DFT results

monoclinic Al32O47 (P2, no. 3) | r²SCAN | E_f: -3.3 eV/atom
hexagonal PdTl (P63/mmc, no. 194), (20-21)-oriented surface | r²SCAN | surface energy σ: 0.8 J/m^2